With DFT-r2SCAN, we obtain for sodium pentasulfide (Na2S5) (space group Pnma) a root-mean-square displacement of Na along one axis at 0 K of 0.077 Å and a root-mean-square displacement of S along one axis at 0 K of 0.064 Å.
Calculations on copper thiophosphate (Cu3PS4) (space group Pmn2_1) with DFT-r2SCAN yield a rate of change of band-gap energy with temperature at 300 K of -0.49 meV/K, a band gap ZPR of -124 meV, a band gap renormalization at 300 K of -208 meV, a temperature-induced bandgap shift from 0 K to 300 K of -84 meV and a ⟨ε∞⟩ of 8.70.
Calculations on Ca2LaRuO6 (space group Pc) with DFT-r2SCAN yield a max. phonon frequency of 702 cm-1, a phonon band center of 319 cm-1, a Debye characteristic temperature from the first moment of the phonon spectrum of 613 K, a widest phononic band gap of 28 cm-1, a vibrational zero-point energy of 59.4 meV per atom and an isochoric specific heat capacity (298 K) of 0.481 J/(g K).
With r²SCAN+rVV10, we obtain for Ca5GeSe6 (space group C2/m) a max. phonon frequency of 265 cm-1, a highest LO phonon frequency at Γ of 265 cm-1, a phonon band center of 145 cm-1, a Debye characteristic temperature from the first moment of the phonon spectrum of 278 K, a widest phononic band gap of 0 cm-1 and a vibrational zero-point energy of 26.9 meV per atom.
With DFT-r2SCAN, we obtain for CuP3O8 (space group C2/m) (remark: has imaginary modes; without LO-TO splitting) a top zone-centre optical mode of 1320 cm-1.
With DFT-r2SCAN, we obtain for La6WO12 (space group R-3) an electron Fröhlich coupling constant of 9.44 and an average LO phonon energy of 65 meV.
Calculations on holes in BiSb3Te3S3 (space group Cm) with r²SCAN + spin-orbit coupling (remark: The undoped crystal's own electrons and holes change the coefficient by 10 μV/K or more up to 10¹⁸ per cm³ at 300 K, up to 10¹⁹ at 600 K and up to 10¹⁹ at 900 K, and the second set's often at heavier doping and lower temperature too. Those values, of which some even have their sign reversed, hang on the gap, and on giving electrons and holes the same relaxation time. r2SCAN usually makes a gap too narrow. HSE06 gives these bands a gap of 0.27 eV) yield a S at carrier concentration 1e+18 cm⁻³ and T = 300 K of 225 μV/K, a S at carrier concentration 1e+19 cm⁻³ and T = 300 K of 106 μV/K, a S at carrier concentration 1e+20 cm⁻³ and T = 300 K of 67 μV/K and a S at carrier concentration 1e+21 cm⁻³ and T = 300 K of 35 μV/K.
With DFT-r2SCAN, we obtain for calcium cyanate (CaC2O2N2) (space group R3c) a mean Ca on-site force constant of 102 N/m, a mean C on-site force constant of 861 N/m, a mean O on-site force constant of 382 N/m and a mean N on-site force constant of 614 N/m.